Q: What does r²SCAN give for a neutral Sb monovacancy (V_Sb) in tetragonal FePd5Sb (#123) (vs. pure elements, 28 atoms/cell)?
A: The formation energy is 3.27 eV.

Q: What does GGA-PBEsol give for Ir29PtAl6 (Cmmm)?
A: The density of states within about 0.4 eV of the Fermi level is 0.854 states/eV per atom.

Task: estimate the PET-OMat-S+D3(BJ) (machine-learned potential) result for substitutional In on the Sn site (In_Sn) (site 2 of 2) in trigonal Ca9Sn3O2 (#164) (on 1 of 6 sublattice sites).
Answer: substitution energy 1.03 eV

Q: What does r²SCAN give for rhombohedral BaPd2Au (11-20) (#166) (slab thickness = 11.6 Å)?
A: The work function is 3.55 eV.

Q: What does MACE-MPA-0+D3(BJ) (machine-learned potential) give for orthorhombic Ag2CdGeSe2Te2 (#42)?
A: The bulk modulus is 44 GPa.

Task: estimate the DFT-LDA result for monoclinic BaHBr2 (#6) (remark: doubtful: it includes the strain energy of another functional's geometry).
Answer: formation energy -1.89 eV per atom

Task: estimate the vdW-DF3-opt1 result for monoclinic Si4CSnGe2 (#8).
Answer: density of states within about 0.4 eV of the Fermi level 0.162 states/eV per atom

Q: What does GGA-PBEsol give for substitutional Al on the In site (Al_In) (site 1 of 3) in tetragonal Rh4NiIn5 (#123) (on 1 of 20 sublattice sites)?
A: The substitution energy is -0.94 eV.

Task: estimate the GGA-PBEsol result for orthorhombic Nb2Al3Pt3 (#59).
Answer: bulk modulus 187 GPa

Task: estimate the r²SCAN result for tetragonal Ni4Zn (#87).
Answer: volume 10.9 Å³ per atom

Q: What does vdW-DF-C09 give for the (100) surface of PdTl2Br2Cl4 (I4/mmm) (10.4 Å film)?
A: The theoretical band gap is 0.64 eV.

Task: estimate the DD-r²SCANH result for Cl substituting for O in Li6UO6 (R-3m) (1 in 24).
Answer: theoretical gap between filled and empty levels 4.290 eV, net spin moment of the cell 1 μB and largest spin moment on one atom 1.107 μB